Rb2CuAuCl2Br4 (space group I4/mmm), (100) surface, 7.4 Å film
functional: GGA-PBEsol
specific surface energy: 0.1 J/m²

Ti2NbSn (space group P42/mmc), Ge at the Sn position (Ge_Sn), substitution level 1/8
functional: r²SCAN
unit-cell parameter a: 5.259 Å
length of lattice vector c: 5.186 Å
average distance from the impurity site to the 12 nearest atoms: 2.835 Å
volume change per atom: -1.174 %

Ti5Ta5Si6 (space group Amm2), neutral Ti vacancy (8-fold site), 32-atom cell
functional: GGA-PBEsol
D(E) averaged from about 0.4 eV below to about 0.4 eV above EF: 0.723 states/eV per atom

FePtCu2 (space group I-4m2), Ag at the Pt position (Ag_Pt), substitution level 1/8
functional: GGA-PBEsol
D(E) averaged from about 0.4 eV below to about 0.4 eV above EF: 0.723 states/eV per atom
spin polarisation in the vicinity of the Fermi level: -57.60 %
total magnetization of the cell: 26.3 Bohr magnetons
maximum local spin moment: 2.936 Bohr magnetons